Simulation summary

1. ZrS2, nanosheet, +1.5% in-plane biaxial strain: r²SCAN lowest q = 0 optical phonon frequency ν_opt (minus sign if imaginary) 152.3 cm^-1
2. Hf2NbNiSi4 (Pm): PET-OMat-S (machine-learned potential) lowest q = 0 optical phonon frequency ν_opt (minus sign if imaginary) 89.94 cm^-1
3. zinc-blende AlSb, +1% (001) biaxial strain: SCAN lowest q = 0 optical phonon frequency ν_opt (minus sign if imaginary) 314.9 cm^-1
4. La2AlGaSe6 (P4/mmm): MACE-MPA-0 (machine-learned potential) lowest q = 0 optical phonon frequency ν_opt (minus sign if imaginary) -89.07 cm^-1